According to GLLB-SC, Zn₃Ga₂Se₆ (#146) has a m_e* of 0.17 m_e. At the TASK level, RbLiCuAs (#11) ((001) plane strained biaxially by +3%, remaining dimensions unchanged) shows a m_e* of 0.35 m_e.